DFT results

Ba2RhHfO6 (Fm-3m); r²SCAN; position of the highest-frequency peak in the oxygen NQR spectrum: 1.48 MHz
YMgZr2N (P4/mmm); r²SCAN; position of the highest-frequency peak in the zirconium NQR spectrum: 20.6 MHz; electric field gradient V$_{zz}$ at N: 0.87 ×10²¹ V/m²; N quadrupolar asymmetry parameter η$_{Q}$: 0.00; absolute value of the nuclear quadrupole coupling constant of nitrogen: 0.428 MHz; position of the highest-frequency peak in the nitrogen NQR spectrum: 0.321 MHz
double perovskite barium lutetium tantalate; r²SCAN; position of the highest-frequency peak in the oxygen NQR spectrum: 0.050 MHz
cubic K$_{2}$NaCoH$_{6}$ (#225); r²SCAN; position of the highest-frequency peak in the hydrogen NQR spectrum: 0.056 MHz
rhombohedral KLi$_{2}$Cu$_{2}$As$_{2}$ (#166); r²SCAN; position of the highest-frequency peak in the arsenic NQR spectrum: 35.1 MHz
Ca8Mg2Ga (C2/m); r²SCAN; position of the highest-frequency peak in the gallium NQR spectrum: 4.92 MHz
Ra2CrPaO6 (Fm-3m); r²SCAN+U; position of the highest-frequency peak in the oxygen NQR spectrum: 0.502 MHz
cubic Fr$_{2}$TlAlCl$_{6}$ (#225); r²SCAN+rVV10; position of the highest-frequency peak in the chlorine NQR spectrum: 11.1 MHz
Fe4BiSb12 (Im-3); r²SCAN; position of the highest-frequency peak in the antimony NQR spectrum: 73.0 MHz
Ra2ThTiO6 (Fm-3m); r²SCAN; position of the highest-frequency peak in the oxygen NQR spectrum: 0.064 MHz
cubic Sr$_{2}$HfTiO$_{6}$ (#225); r²SCAN; position of the highest-frequency peak in the oxygen NQR spectrum: 0.021 MHz
cubic Ra$_{2}$YNbO$_{6}$ (#225); r²SCAN; position of the highest-frequency peak in the oxygen NQR spectrum: 0.079 MHz